Calculated properties

TiZrO$_4$ (space group I$\bar{4}$m2), +1.2% uniaxial strain along [110]
functional: PBEsol
lattice parameter along the a axis: 3.892 Å
c lattice constant: 10.09 Å
density ρ: 4.412 g/cm³
avg. NN distance r$_{NN}$: 1.977 Å
shortest center-to-vertex distance in the Ti coordination polyhedron: 1.959 Å
maximum first-shell Ti–neighbour separation r$_{max}$: 1.979 Å
experiment: unstrained TiZrO4 (orthorhombic, Pbcn): density = 5.15 g/cm³ (theoretical density from unit cell)